{"formula": "H loss from adsorbed Co(CH₂CHCH₂)(CO)₃ to give Co(CH₂CHCH)(CO)₃* and H* on the Co/Si termination of CoSi(100) in the presence of preadsorbed Si (14.1 atoms nm⁻²)", "case": "periodic surface cell of 1.56 square nanometres", "xc": "RPBE//rev-vdW-DF2", "remark": "the surface itself rearranges; an adsorbed state may be short-lived", "E_a,rev (from separately adsorbed products) [eV]": 0.70}
{"formula": "splitting of surface-bound H₂O into surface-bound OH and H on the Al/Ni-terminated (110) face of NiAl already carrying 10.7 adsorbed oxygen atoms per square nanometer", "case": "periodic surface cell of 0.94 square nanometres", "xc": "RPBE//rev-vdW-DF2", "remark": "the surface itself rearranges; an adsorbed state may be short-lived; the barrier may be too high, as the path starts above the reactants' lowest state", "E_a,rev (from separately adsorbed products) [eV]": 1.34}
{"formula": "reaction HCOOH* → HCO* + OH* on Ru(0001) precovered with 1.3 (EtCp) per nm²", "case": "periodic surface cell of 1.59 square nanometres", "xc": "optB88-vdW//rev-vdW-DF2", "remark": "the same calculation in rev-vdW-DF2 missed its lab check on clean surfaces' barriers; an adsorbed state may be short-lived", "E_a,rev (from separately adsorbed products) [eV]": 0.80}
{"formula": "N₂H₄* dissociation to NH₂NH* + H* on NH/Mo(110) with 12.5 NH species/nm²", "case": "periodic surface cell of 1.12 square nanometres", "xc": "RPBE//rev-vdW-DF2", "remark": "the barrier may be too high, as the path starts above the reactants' lowest state", "E_a,rev (from separately adsorbed products) [eV]": 1.65, "transition-state energy relative to that on the clean surface, both referenced to the gas phase [eV]": 1.72}
{"formula": "the reaction RhH(PF3)4* → RhH(PF3)3* + PF3* on Rh(111) precovered with 5.1 P per nm²", "case": "1.57 nm² cell", "xc": "rev-vdW-DF2", "remark": "this method missed its lab check on clean surfaces' barriers; the surface itself rearranges", "E_a,rev (from separately adsorbed products) [eV]": 2.58}
{"formula": "SiH₂Cl₂* → SiHCl₂* + H* on Si-terminated C54-TiSi₂(111) with preadsorbed N(CH₃)₂ at 3.7 nm⁻²", "case": "periodic surface cell of 1.36 square nanometres", "xc": "RPBE//rev-vdW-DF2", "remark": "the layer rearranges into a higher form than its reference, and a lower one may exist", "E_a,rev (from separately adsorbed products) [eV]": 1.05, "apparent activation barrier, referenced to the gas-phase reactant [eV]": 1.62}
{"formula": "bond cleavage in SiF₄* forming SiF₃* + F* on Si-terminated tetragonal MoSi₂(112) after preadsorption of 14.5 F atoms nm⁻²", "case": "periodic surface cell of 1.24 square nanometres", "xc": "RPBE//rev-vdW-DF2", "remark": "the surface itself rearranges; the layer rearranges into a higher form than its reference, and a lower one may exist; an adsorbed state may be short-lived; the layer has a lower arrangement that the search missed; counts from the reactant's rearranged layer; the top may be too high, as its layer is in a higher form than the reactant's; may include a further rebuilding of the surface; only an estimate, as no saddle converged", "E_a,rev (from separately adsorbed products) [eV]": 2.28}
{"formula": "the reaction Al(CH3)3* → Al(CH3)2* + CH3* on Al-terminated θ-CuAl2(001) precovered with 21.9 Cu per nm²", "case": "1.46 nm² cell", "xc": "RPBE//rev-vdW-DF2", "remark": "the surface itself rearranges; the layer rearranges into a lower form than its reference; an adsorbed state may be short-lived; the layer has a lower arrangement that the search missed; the barrier may be too high, as the path starts above the reactants' lowest state; counts from the reactant's rearranged layer; the top may be too high, as its layer is in a higher form than the reactant's; the layer is metastable; the products may have a lower form, or attract", "E_a,rev (from separately adsorbed products) [eV]": 0.00}
{"formula": "C₂H₂* → 2 CH* on B-precovered Ir(111) (23.3 B/nm²)", "case": "periodic surface cell of 1.03 square nanometres", "xc": "optB88-vdW//rev-vdW-DF2", "remark": "the same calculation in rev-vdW-DF2 missed its lab check on clean surfaces' barriers; the surface itself rearranges; the layer rearranges into a lower form than its reference; the saddle has no imaginary mode on a rigid slab; the layer rearranges into a higher form than its reference, and a lower one may exist; the search may have missed a lower arrangement of the layer", "E_a,rev (from separately adsorbed products) [eV]": 2.75}
{"formula": "reaction CO* → C* + O* on Si-terminated CoSi2(111) precovered with 16.1 Si per nm²", "case": "periodic surface cell of 1.12 square nanometres", "xc": "optB88-vdW//rev-vdW-DF2", "remark": "the same calculation in rev-vdW-DF2 missed its lab check on clean surfaces' barriers; the surface itself rearranges", "E_a,rev (from separately adsorbed products) [eV]": 1.73}
{"formula": "H loss from adsorbed Si₃H₈ to give SiH₃SiHSiH₃* and H* on the Ni/Si termination of NiSi(111) in the presence of preadsorbed Si (2.6 atoms nm⁻²)", "case": "periodic surface cell of 1.16 square nanometres", "xc": "RPBE//rev-vdW-DF2", "E_a,rev (from separately adsorbed products) [eV]": 1.35, "apparent activation barrier, referenced to the gas-phase reactant [eV]": 0.85}